Computed values

CV₂ (space group P3̄m1, trigonal), strained +5.4% in shear between [0001] and [11̄00] | hybrid DFT (HSE06) | theoretical band gap 0.00 eV [experimental value: unstrained VC0.5 (alloy, orthorhombic, Pbcn): band gap 0 eV (a metal, no gap)]
AgCd2GaTe4 (space group I-42m), -0.5% biaxial strain in the (001) plane | hybrid DFT (HSE06) | theoretical smallest direct gap 1.363 eV | energy relative to the unstrained cell 0.231 meV/atom | mean in-plane stress, positive in tension -0.226 GPa
AlBP2 (space group P-4m2), at 8 GPa | DFT (LDA) | volume 14.5 Å³ per atom
TaZn2Al (space group P4/mmm) | PET-OMAD-S (machine-learned potential) | shear modulus (Hill average) 74.90 GPa | Young's modulus (Hill average) 190.4 GPa | elastic constant C11 223.8 GPa | elastic constant C12 94.45 GPa | elastic constant C13 98.79 GPa | elastic constant C33 215.1 GPa